First-principles data

Ga8SbAs7 (F-43m), neutral gallium vacancy (V_Ga), Ga-rich by r²SCAN → defect formation energy 2.8 eV
MgHf3N (Cmcm), neutral nitrogen vacancy (V_N), N-rich by r²SCAN → defect formation energy 4.5 eV
Sc4GeS2 (Cmcm), neutral sulfur vacancy (V_S), S-rich by r²SCAN → defect formation energy 4.7 eV
Cr2AlC MAX phase, neutral aluminum vacancy (V_Al), Al-rich by DFT-LDA → defect formation energy 2.2 eV